Computed values

HSE06 predicts that a Fe dopant on a W site (FeW) in Zr2W2C3 in R-3m, No. 166 (1-in-8 replacement) has a density of states within about 0.4 eV of the Fermi level of 0.212 states/eV per atom, a spin polarisation near the Fermi level of -3.50 %, a net spin moment of the cell of 2.988 μB and a largest spin moment on one atom of 3.179 μB.
r²SCAN gives a neutral Ga vacancy (next to 8 Ga and 4 Hf) in HfZrGa6 in P4/mmm (32-atom cell) a density of states within about 0.4 eV of the Fermi level of 0.331 states/eV per atom.
PBEsol predicts that a neutral vacancy on the U sublattice (VU) in AuCu3-type UPb3 in Pm-3m, No. 221 (32-atom simulation cell) (remark: not the ground state) has a density of states within about 0.4 eV of the Fermi level of 1.873 states/eV per atom, a spin polarisation near the Fermi level of 62.34 %, a net spin moment of the cell of 17.79 μB and a largest spin moment on one atom of 2.412 μB.
r²SCAN gives Ni substituting for Pt in Ti2Pt2Pd in P4/mbm (1 in 12) a density of states within about 0.4 eV of the Fermi level of 0.626 states/eV per atom.
PBEsol predicts that Ru substituting for Fe in TiFePt2 in P4/mmm (1 in 8) has a density of states within about 0.4 eV of the Fermi level of 0.574 states/eV per atom, a spin polarisation near the Fermi level of -61.23 %, a net spin moment of the cell of 14.82 μB and a largest spin moment on one atom of 2.423 μB.
LDA gives Ga substituting for Co in Co2Cu5 in R-3m (25% Ga) a density of states within about 0.4 eV of the Fermi level of 0.563 states/eV per atom, a spin polarisation near the Fermi level of -37.30 %, a net spin moment of the cell of 4.326 μB and a largest spin moment on one atom of 1.543 μB.
r²SCAN predicts that a neutral N-on-C antisite defect (NC) (site 1 of 2) in Ti2CN in P-1, No. 2 (24-atom simulation cell) has a density of states within about 0.4 eV of the Fermi level of 0.330 states/eV per atom.
HSE06 gives a neutral Co-on-Fe antisite defect (CoFe) (site 5 of 5) in Fe7CoB4 in Amm2, No. 38 (36-atom simulation cell) a density of states within about 0.4 eV of the Fermi level of 0.306 states/eV per atom, a spin polarisation near the Fermi level of -22.14 %, a net spin moment of the cell of 58.58 μB and a largest spin moment on one atom of 3.034 μB.
HSE06 predicts that a neutral vacancy on the N sublattice (v_N) (site 2 of 4) in Nb3V2CN4 in P3m1, No. 156 (40-atom simulation cell) has a density of states within about 0.4 eV of the Fermi level of 0.237 states/eV per atom.
LDA gives a C dopant on a N site (CN) (site 2 of 5) in Ga2Al4N5As in Cm, No. 8 (1-in-10 replacement) a density of states within about 0.4 eV of the Fermi level of 0.026 states/eV per atom.
HSE12 predicts that Hf substituting for Nb in CrTa2NbC4 in R3m (1 in 4) has a density of states within about 0.4 eV of the Fermi level of 0.201 states/eV per atom, a spin polarisation near the Fermi level of -4.57 %, a net spin moment of the cell of 10.23 μB and a largest spin moment on one atom of 2.556 μB.
PBEsol predicts that a neutral vacancy on the Sc sublattice (VSc) in Y2ScCu3 in P4/mmm, No. 123 (24-atom simulation cell) has a density of states within about 0.4 eV of the Fermi level of 0.765 states/eV per atom.
PBEsol gives a Bi dopant on a Co site (BiCo) in TiCoGe in P31m, No. 157 (1-in-9 replacement) a density of states within about 0.4 eV of the Fermi level of 0.778 states/eV per atom, a spin polarisation near the Fermi level of -0.50 %, a net spin moment of the cell of 1.916 μB and a largest spin moment on one atom of 0.434 μB.
HSE06 predicts that ScHfZr2N4 in P2/m, No. 10 has a density of states within about 0.4 eV of the Fermi level of 0.235 states/eV per atom.
OFR2 predicts that Sc2TeSe in P63/mmc, No. 194 has a density of states within about 0.4 eV of the Fermi level of 0.484 states/eV per atom.
GAM gives ScHfPt4In2 in P-6m2, No. 187 a density of states within about 0.4 eV of the Fermi level of 0.535 states/eV per atom.